DFT results

low-density amorphous SiO2 network, one CO2 molecule; transition-state theory on r2SCAN+rVV10 (remark: not checked against measurements; the glass is a bond-switching model; uncertain by an order of magnitude or more; a real film may be far more permeable; in some cells what the saddle joins is unconfirmed, or a lower path may be missing, or the top is approximate, as no saddle converged, or one of the path's saddles is unconfirmed, so the barrier may be too low); log₁₀[P/(mol m⁻¹ s⁻¹ Pa⁻¹)] for the dilute gas at 200 °C, 5-cell median -12.5; log₁₀[P/(mol m⁻¹ s⁻¹ Pa⁻¹)] for the dilute gas at 400 °C, 5-cell median -13.1; log₁₀[P/(mol m⁻¹ s⁻¹ Pa⁻¹)] for the dilute gas at 900 °C, 5-cell median -13.7
porous organosilica glass (SiCOH) with Me/Si = 2/3 (simulation cell: Si27C18O45H54), one N2 molecule, diffusion bottleneck in a single cell, its center 2.98 Å from the closest atom of the guest-free glass, closest contact d(N–H) = 2.96 Å; transition-state theory on r2SCAN+rVV10 (remark: not checked against measurements; the glass is a bond-switching model; may be far too high, as there is hardly a barrier; what the saddle joins is unconfirmed; a lower path may be missing; the top is approximate, as no saddle converged; uncertain by an order of magnitude or more; a real film may be far more permeable); common logarithm of that cell's permeation coefficient in mol/(m s Pa) for a dilute gas at 25 °C -11.4; common logarithm of that cell's permeation coefficient in mol/(m s Pa) for a dilute gas at 200 °C -11.7; common logarithm of that cell's permeation coefficient in mol/(m s Pa) for a dilute gas at 400 °C -11.9